rhombohedral double perovskite Ba2BiTaO6, Pd_Bi defect, 1 in every 4 substituted by DFT-r2SCAN (remark: doubtful) → substitution energy 2.30 eV
FeCoNiGa (space group I-4m2, #119), Ru_Co defect, 1 in every 8 substituted by DFT-PBEsol → substitution energy 0.28 eV
Hf5NbIn2 (space group C2/m), Zn substituting for In, 1 in 8 by BEEF-vdW (remark: doubtful: it includes the strain energy of another functional's geometry) → substitution energy 0.17 eV
Ga5Al3N5P3 (space group P3m1, #156), Si_Ga defect (site 4 of 5), 1 in every 15 substituted by PET-MAD-S 1.6 (machine-learned potential) → substitution energy -0.45 eV
Mg2TiIr5B2 (space group P4/mbm, #127), Ag_Ir defect (4-fold site), 1 in every 20 substituted by DFT-HSE06 → substitution energy 2.73 eV
LaPdZn11 (space group P-1, #2), In_Zn defect (next to 1 Pd and 9 Zn), 1 in every 22 substituted by vdW-DF (remark: doubtful: it includes the strain energy of another functional's geometry) → substitution energy 0.60 eV
PbSnSSe (space group P2/m), In substituting for Pb (next to 4 S and 2 Se), 1 in 8 by optB88-vdW (remark: doubtful: it includes the strain energy of another functional's geometry) → substitution energy 0.38 eV
MgSe (space group P4_2/mnm, #136), Bi_Se defect, 1 in every 16 substituted by DFT-r2SCAN → substitution energy 3.80 eV
zinc-blende ZnO, Co_Zn defect, 1 in every 16 substituted by DFT-PBEsol → substitution energy 1.87 eV
YScIn2N4 (space group C2/m, #12), Lu_Sc defect, 1 in every 4 substituted by DFT-r2SCAN → substitution energy 0.04 eV
In3Al2P3Sb2 (space group Cm, #8), Ge_P defect (site 3 of 3), 1 in every 9 substituted by PET-OMAD-S+D3(BJ) (machine-learned potential) → substitution energy 1.22 eV
titanite-type CaGe2O5 (space group C2/c, #15), Cr_Ge defect (6-fold site), 1 in every 8 substituted by DFT-HSE06 → substitution energy -0.60 eV
Rh5PtAl6 (space group C2/m, #12), Sn_Al defect (next to 6 Al, 1 Pt and 7 Rh), 1 in every 18 substituted by DFT-PBEsol → substitution energy 1.90 eV
ZrTe3 (space group P21/m), Br substituting for Te (site 3 of 3), 1 in 24 by rVV10 → substitution energy -1.10 eV
antiferrodistortive SrTiO3, S_O defect (6-fold site), 1 in every 24 substituted by SOGGA (remark: doubtful: it includes the strain energy of another functional's geometry) → substitution energy 4.27 eV
Zr4NiZn3 (space group P4/mmm), Cd substituting for Zn (site 2 of 2), 1 in 12 by vdW-DF2 (remark: doubtful: it includes the strain energy of another functional's geometry) → substitution energy 0.75 eV